compound, space group, case, theory, remark, result
gas-phase reaction ZnClI → ZnCl + I, -, -, ωB97M-V//PBE0-D3(BJ), -, bond dissociation enthalpy (BDE) at 298 K 306.3 kJ/mol; Gibbs free energy change of the reaction at 298 K and 1 bar 268 kJ/mol; Gibbs free energy change of the reaction at 500 K and 1 bar 241 kJ/mol; Gibbs free energy change of the reaction at 700 K and 1 bar 215 kJ/mol
"hydroxylated (-111) surface of monoclinic ZrO2, with 4.5 bridging OH groups per nm²", -, "MoO2Cl2 adsorbed on a full inhibitor layer of acetic acid (bound by AcOH + OH* → C2H3O2* + H2O; 4.5 per nm²), 1.33 nm² cell", HSE06-D3(BJ)//r2SCAN+rVV10, not checked against measurements; includes a rearrangement of the surface, "energy of molecular adsorption, with negative values meaning bound -2.00 eV"
"clean Si(001)-2×1, calculated in a cell of four dimers", -, "neutral C atom on Si's site, 1.18 nm² cell", HSE06-D3(BJ)//r2SCAN+rVV10, "its k-points omit Γ, so the gap may be too wide", "calculated gap of the thin slab with its surface states (with C in the top atomic layer) 0.81 eV; highest occupied level of the slab (with C in the top atomic layer, relative to vacuum) -5.34 eV; lowest unoccupied level of the slab (with C in the top atomic layer, relative to vacuum) -4.54 eV; calculated gap of the thin slab with its surface states (with C in the third atomic layer (between the dimer rows)) 0.66 eV; highest occupied level of the slab (with C in the third atomic layer (between the dimer rows), relative to vacuum) -5.40 eV; lowest unoccupied level of the slab (with C in the third atomic layer (between the dimer rows), relative to vacuum) -4.74 eV"
MoP, "P-6m2, No. 187", "freestanding [2-1-10]-oriented nanowire, 1.21 nm in diameter,, 26 atoms per repeat, as Mo13P13, 300 K, current along the wire", PBEsol on rescaled r2SCAN geometries, not checked against measurements; functionals differ widely on its moments; the k-mesh may miscount a channel, ballistic electrical conductance for a chemical potential shift of -0.2 eV 7.35 G₀; ballistic electrical conductance for a chemical potential shift of -0.1 eV 7.92 G₀; ballistic electrical conductance for a chemical potential shift of +0.1 eV 6.58 G₀; ballistic electrical conductance for a chemical potential shift of +0.2 eV 5.64 G₀
an O vacancy near the interface of amorphous SiO2 on amorphous InGaZnO4 (model 2), -, "1.8 Å into the amorphous SiO2 from interface 2, at a site bonded to 1 In + 1 Si", hybrid DFT (HSE06), one site in one model; a metastable level; this method missed its lab check; includes rebonding, vertical trap level ET − EV(a-InGaZnO4) for charge 0 → +1 0.09 eV; Franck-Condon shift in the final state of the 0 → +1 charge transition 2.11 eV; ΔQ (+1/0) 19.3 amu^½ Å
tetragonal (P42/nmc) Hf0.5Zr0.5O2 with Sc on 6.25% of the cation sites and compensating vacancies on 1.56% of the O sites, -, "stress-free, one quasi-random Hf15Zr15Sc2O63 cell", DFT (LDA), not checked against measurements, short lattice constant of the pseudocubic cell 5.015 Å; intermediate axis length of the pseudocubic unit cell 5.015 Å; largest of the three pseudocubic cell lengths 5.085 Å
"polar orthorhombic (Pca21) HfO2 with Ce on 6.25% of the cation sites, with the dopants filling adjacent cation planes in turn, normal to the polar phase's b axis", -, "stress-free, Hf30Ce2O64 cell, uniform polarization reversal with the polar and spacer layers swapping roles", r2SCAN+rVV10, another path to the same state is lower, saddle-point volume per cation site 35.70 Å3; calculated E_gap (at the transition state) 2.58 eV
"Pca2₁ ZrO2 with 6.25% Bi on cation sites, compensated by vacancies on 1.56% of O sites", -, "stress-free, one quasi-random Zr30Bi2O63 cell, uniform polarization reversal with the polar and spacer layers swapping roles", HSE06 on r2SCAN+rVV10 geometries, not checked against measurements, polarisation switching barrier 39.1 meV per formula unit
HfRh3, "Pm-3m, No. 221", -, RPBE + Boltzmann transport with electron-phonon scattering, the same calculation in r2SCAN missed its lab check on Hall coefficients for a constant mean free path, low-field Hall coefficient R0 at T = 295 K 2.78 ×10⁻¹⁰ m³/C; phonon-limited Hall mobility μH at 295 K 21 cm² V⁻¹ s⁻¹
(-111)-oriented monoclinic HfO2 after surface hydroxylation (2.3 × 10¹⁴ terminal and 2.3 × 10¹⁴ bridging OH groups/cm²), -, "surface Hf atom (bonded to 6 O, and to Cl of the adsorbate; 1.8 Å below the adsorbate-free surface's top heavy atom; one of 3 alike) beside the adsorbed product of the step O-H* + MoCl5 → O-MoCl4* + HCl, coverage 0.76 per nm²", r2SCAN ΔSCF on r2SCAN+rVV10 geometries, "its lab check passed, but had no case like this; its calibration, in a metal, may not carry over; the product may have lower forms; less sure for a transition metal in a compound", Hf 4f7/2 core-electron binding energy (CEBE) from the adsorbate-free substrate's vacuum level on a scale anchored to one measured line 21.59 eV
wurtzite-structure AlN containing 4.17 at.% boron and 4.17 at.% lanthanum relative to total cations, -, "stress-free, one quasi-random Al44B2La2N48 cell", r2SCAN+rVV10, -, ECN(Al) 4.0; mean interatomic distance from Al to its bonded neighbors 1.894 Å; ECN(B) 3.9; mean interatomic distance from B to its bonded neighbors 1.666 Å; ECN(La) 4.0; mean interatomic distance from La to its bonded neighbors 2.286 Å
unpassivated Ru(0001) surface, -, "reaction TiCl3* → TiCl2* + Cl* (further dissociation; following TiCl4 → TiCl3* + Cl*; the grafted Ti is bonded to three Ru of the surface), 1.01 nm² cell", r2SCAN+rVV10, the saddle covers only a later part of the step, "zero-point correction to the activation barrier, from the start of the path -0.01 eV"